First-principles data

At the r²SCAN level, BaIrSb2 (barium iridium antimonide) (No. 63) shows a magnetic moment of 0.00 μB per atom.
According to r²SCAN, HfMnHg intermetallic (No. 129) has a magnetic moment of 0.00 μB per atom.